Simulation summary

HSE06 predicts that Bi4Ge5BO17F (P1) has a maximum IR mode intensity calculated with HSE06 of 1493 km/mol per formula unit, a total IR intensity per unit volume (HSE06) of 54.68 km/mol per Å³, a HSE06 IR intensity ratio I_max/ΣI of 7 % and a HSE06 maximum zone-center phonon frequency without the non-analytical term correction of 1068 1/cm.